compound & space group & functional & ΔH$_{mix}$ relative to BaSi$_2$ (P4332) and SrSi$_2$ (P4332) [meV atom⁻¹] \\
\hline
BaSrSi$_4$ & C222$_1$ & PBEsol & 1.1 \\